wurtzite AlN (space group P63mc), Li on Al's site next to Mg on Al's site, in its lowest form at each charge by DFT (r2SCAN) (remark: the spin is unsure; its two charges lie on unlike sites or axes; not checked against measurements) => transition level above valence band (0/-1) 0.51 eV, pressure coefficient of the transition level's height above the valence band (0/-1) -1 meV/GPa, pressure coefficient of the transition level's depth below the conduction band (0/-1) 43 meV/GPa
alpha-quartz GeO2 (space group P3121), F on O's site next to interstitial H, charge +1, spin 1/2, about C1 symmetry, nucleus: F with 1 Ge at 1.72 Å, part of the defect, 3.08 Å from the atom with the most spin by r2SCAN on HSE06 geometries (remark: this charge is never the stable one; in a test radical the isotropic part was over 25% off the all-electron value) => isotropic ¹⁹F hyperfine coupling a 7.59 MHz, axial ¹⁹F hyperfine coupling b (A∥ = a + 2b) 1.25 MHz
indium gallium zinc oxide (space group No. 160), Si on the In site, ordered model, q = +1, n_def = 1×10²⁰ cm⁻³, without phonon-carrier scattering by HSE06 (partly with r2SCAN force constants) + T-matrix and Boltzmann transport (remark: the same calculation in r2SCAN missed its lab check on dopants that give free carriers; the defect's scattering is probably a little low; the real, disordered material conducts heat much less well) => mean phonon-defect scattering rate from the force-constant change alone (0.5 THz) 0.0046 ns⁻¹
clean β-Si3N4(0001) slab, surface Si atom (bonded to 3 N, and to N of the adsorbate; 0.2 Å below the adsorbate-free surface's top heavy atom; one of 3 alike) beside intact adsorbed Zr(NMe2)4, adsorbed at an areal density of 0.67/nm² by r2SCAN ΔSCF on r2SCAN+rVV10 geometries (remark: its lab check passed, but had no case like this; the surface is metastable, as it has a lower form; partly dissociated, with a bond stretched by over 18%) => core-level Si 2p3/2 binding energy (from the vacuum level of the adsorbate-free surface, calibrated to one measured line) 107.06 eV, core-level Si 2p3/2 binding-energy shift (relative to the substrate's own line) 0.25 eV, initial-state part of the Si 2p3/2 shift (relative to the substrate's own line) 0.31 eV, final-state (screening) part of the Si 2p3/2 shift (relative to the substrate's own line) -0.06 eV
shorted capacitor of tetragonal (P4mm) PbTiO3 (001) on SrO-ended SrRuO3(001) and under Pd(001), 17 cation planes thick, ending in TiO2, cubic perovskite SrRuO3 and fcc Pd strained to fit the film, abrupt single-domain model by RPBE on r2SCAN+rVV10 geometries (remark: not checked against measurements) => energy difference between the polarities (polarized up minus down) 0.76 J/m²
amorphous SiO2 with an areal OH density of 4.1 groups/nm², reaction O-H* + O-GeCl3* → (O)2GeCl2* + HCl (later ligand exchange; following O-H* + GeCl4 → O-GeCl3* + HCl; the grafted Ge is bonded to one O of the surface), A = 1.45 nm² per surface cell by RPBE//r2SCAN+rVV10 (remark: not checked against measurements; one patch of a glass that a learned potential made) => reaction energy (to the separated products) 0.22 eV, reaction energy (to the separated products, at the best site found) 0.10 eV, reaction energy (to the adsorbed products, before desorption) 0.25 eV, desorption energy of the gaseous product -0.04 eV
ferroelectric orthorhombic hafnium oxide, W on the Hf site, charge -1, spin 3/2, about C1 symmetry, nucleus: O with 2 Hf at 2.09 to 2.11 Å and 1 W at 2.13 Å, 2.13 Å from the atom with the most spin by r2SCAN on HSE06 geometries (remark: the electron may be partly the host's own) => quadrupole coupling eQVzz/h of ¹⁷O 2.08 MHz, net spin on the atom (in its Voronoi cell) 0.093 electrons
Si2N2O (space group Cmc21), Al on Si's site next to O on N's site, charge -1, spin 1/2, about C1 symmetry, nucleus: O with 1 Si at 1.59 Å and 1 Al at 1.74 Å, part of the defect, 2.73 Å from the atom with the most spin by DD-PBE0 on HSE06 geometries (remark: this charge is never the stable one) => isotropic ¹⁷O hyperfine coupling a 0.39 MHz, axial ¹⁷O hyperfine coupling b (A∥ = a + 2b) -0.17 MHz, quadrupole coupling eQVzz/h of ¹⁷O -3.34 MHz, net spin on the atom (in its Voronoi cell) 0.000 electrons
crystalline AlAs (F-43m) containing 6.25 O_As impurities per hundred As sites (1.4×10²¹ cm⁻³), periodic impurity array (q = 0), undoped r2SCAN latt. params., site sym. 3m, w/o SOC by DFT (r2SCAN) (remark: not checked against measurements) => shift of the valence band edge on doping (aligned at the host's cores) -0.055 eV, spectral weight kept by the valence band edge 79 %, share of the valence band edge on O 1.1 %, spin splitting of the valence band edge (minority minus majority) 0.025 eV, shift of the conduction band edge on doping (aligned at the host's cores) 0.096 eV, spectral weight kept by the conduction band edge 85 %
reaction SiH3CH3* → CH3* + SiH3* on Ru/Si-terminated CsCl-type RuSi(110) precovered with 13.4 O per nm², in-plane cell area 0.97 nm² by rev-vdW-DF2 (remark: this method missed its lab check on clean surfaces' barriers; the surface itself rearranges; the layer rearranges into a lower form than its reference; it may split as it lands; the layer has a lower arrangement that the search missed; counts from the reactant's rearranged layer; the top may be too high, as its layer is in a higher form than the reactant's; may include a further rebuilding of the surface) => activation barrier from the adsorbed reactant 3.84 eV
Al/Hf(0001) (single adatom, B step, triangular microfacet) by r2SCAN+rVV10 (remark: this method missed its lab check on barriers; the slab's magnetism may be an artefact) => hopping barrier on the upper terrace 0.279 eV, hopping barrier along the step's foot 0.518 eV, barrier for descending the step by a hop, from its upper edge 1.005 eV, Ehrlich-Schwoebel barrier by a hop (descent saddle less terrace saddle) 0.767 eV, barrier for descending the step by exchange, from its upper edge 0.214 eV, Ehrlich-Schwoebel barrier by exchange (descent saddle less terrace saddle) -0.023 eV
an As vacancy near the interface of Al2O3 on Ga-terminated GaAs(001), 1.7 Å into the GaAs from interface 1, the upper cation-terminated (001) face of GaAs against Al2O3 by HISS (remark: one site in one model; a metastable level in HSE06; the defect moves or rebonds away from this site; includes a wider rearrangement of the stack; the same calculation in HSE06 missed its lab check) => transition level above valence band of GaAs (0/-1) 1.13 eV
B diffusion into the W(100) surface, 1.2 B/nm², most stable site at depth ≤ 2.15 Å → most stable site at 2.15–4.3 Å depth by rev-vdW-DF2 + harmonic transition-state theory (remark: not checked against measurements; a host atom moved far off its site; a lower route may have been missed) => log10 of the rate constant in s⁻¹ (200 °C) -22.3, log10 of the rate constant in s⁻¹ (300 °C) -16.2, log10 of the rate constant in s⁻¹ (400 °C) -11.9
Be-Ti co-doped wurtzite GaN with 16.7% Be and 16.7% Ti on the cation sites, zero stress, single Ga32Be8Ti8N48 SQS, lowest-energy unconstrained switching path found, 48 f.u. reversed by HSE06 on r2SCAN+rVV10 geometries => computed band gap (at the transition state) 2.7 eV
amorphous In-Zn mixed oxide with a molar In-to-Zn ratio of 1:3, Zn atom (bonded to 4 O; to 3 O without the defect; 2.41 Å from the defect) at interstitial H (charge -1; as a hydroxyl; nearest metals Zn at 2.4 Å, Zn at 2.4 Å, Zn at 2.7 Å, Zn at 2.8 Å and Zn at 2.9 Å) by DFT (r2SCAN) (remark: such values missed their lab check; a learned potential made the glass; it may ionize in a larger cell; metals trap two of the electrons, and in HSE06 such forms are almost never as stable as charge +1; includes a lasting rearrangement of the glass) => quadrupole coupling C_Q of ⁶⁷Zn 28.5 MHz, field-gradient asymmetry η 0.40
a 5-layer stack of WSe2 in AbA BcB CaC BcB AbA stacking, sites lettered from the bottom, anions in capitals by rev-vdW-DF2 (remark: not checked against measurements; sensitive to the choice of valence shells) => interlayer binding energy (per interface) 22.48 meV/Å²
initially bare diamond(100), with symmetric dimers (2×1), after adsorbing 7.9 HF per nm², removal of one surface atom as CF(g), surface area of 1.01 nm² per cell by rev-vdW-DF2//r2SCAN+rVV10 (remark: not checked against measurements; an upper bound; r2SCAN+rVV10's magnetism here may be an artefact) => removal energy (at the easiest site found, with any ligands taken from the surface) 9.14 eV
dissociation of adsorbed Al(N(CH3)2)(acac) into adsorbed Al(N(CH3)2) and adsorbed acac on the Al/Ru-terminated RuAl(110) surface, acac: acetylacetonate by r2SCAN+rVV10//rev-vdW-DF2 (remark: this method puts whole depositions too far uphill; the slab's lower magnetic state isn't used) => reaction energy (each species adsorbed separately) 0.67 eV
wurtzite-phase Al0.67Sc0.33N (0001) layer between two grounded Ru (0001) contacts, 8 cation planes thick, ordered alloy with zigzag chains of the rarer cation, hcp Ru strained to fit the film, abrupt single-domain model, with 1/3 N added for each outermost cation at its top interface, polarized toward the top interface, at the interface that the polarization points away from by r2SCAN+rVV10 (remark: not checked against measurements) => areal density of contacts from the film's N to the electrode's Ru 16.9 per nm², shortest length of contacts from the film's N to the electrode's Ru 2.06 Å, mean length of contacts from the film's N to the electrode's Ru 2.28 Å, areal density of contacts from the film's Al to the electrode's Ru 13.3 per nm², shortest length of contacts from the film's Al to the electrode's Ru 2.68 Å, mean length of contacts from the film's Al to the electrode's Ru 2.91 Å
SiMe4 adsorbed on Si(100)-(2×1), with one NH2 and one H on each dimer, and every NH2 on the same side of the row, 0.85 intact molecules per nm² by r2SCAN+rVV10 => shortest nonbonded distance from adsorbate C to surface H 2.65 Å
thermal ALD of Ru on Ru(0001) from Ru(hfac)2(CO)2, then Al(CH3)3, doses: 10 Pa for 2 s then 100 Pa for 10 s, with 5 s purges, hfac: hexafluoroacetylacetonate by a mean-field microkinetic model on RPBE//rev-vdW-DF2 (worse than guessing on published processes) (remark: this model missed its lab check; the model has no sink for the precursor's carbon, so any that stays limits growth; no growth of Ru, with solid C favoured; that may be false, as this functional puts deposition too far uphill) => net Ru growth per cycle (100 °C) 0.00 atoms/nm², net Ru growth per cycle (200 °C) 0.00 atoms/nm², net Ru growth per cycle (300 °C) 0.00 atoms/nm²
2H-MoS2 (space group P63/mmc), F on S's site next to N on S's site, 2H polytype, at the measured lattice, charge -1, Cs symmetry, local vibrational mode: the 3rd highest of 5 by DFT (r2SCAN) => isotope shift of the harmonic wavenumber (¹⁵N in place of ¹⁴N at the defect's N) -15.4 cm-1
the reaction NiCp(NO)* → Ni(Cp)* + NO* on Al-terminated Ni2Al3(10-11) by harmonic transition-state theory on RPBE//rev-vdW-DF2 (remark: it probably has a faster way to split; only an estimate, as no saddle converged; further bonds break past the saddle) => log10 of the forward rate constant in s⁻¹ (200 °C) 8.9, log10 of the forward rate constant in s⁻¹ (300 °C) 9.6, log10 of the forward rate constant in s⁻¹ (400 °C) 10.0, log10 of the backward rate constant in s⁻¹ (300 °C, per site at unit coverages) -9.8, log10 of the reaction probability per collision from the gas (300 °C) 0.0
zinc on the aluminum site near the interface of a-Al2O3 on a-In3GaZn2O8, z = 1.2 Å into a-Al2O3 (z = 0 at interface 2), bonding neighbors: 4 O by HISS (remark: one site in one model; a metastable level in HSE06; the same calculation in HSE06 missed its lab check) => transition level above valence band of amorphous In3GaZn2O8 (0/-1) 1.11 eV